DFT results

| Crystal | Space group | Theory | Lowest zone-center optical phonon frequency (negative if imaginary) [1/cm] |
|---|---|---|---|
| ZnHg3Te4 | Cm | MACE-MPA-0 (machine-learned potential) | 20.09 |
| cerium hexaboride | Pm-3m | PBE | 173.6 |